Computed values

Q: What does r²SCAN give for the Pt-doped (101̄1)[12̄10] symmetric tilt GB in hcp Ru (one solute atom per 0.66 nm²) (remark: not checked against measurements)?
A: The free-surface segregation energy from a substitutional site in bulk Ru (negative if bound) (solute at its most stable site on either fracture surface) is -0.85 eV.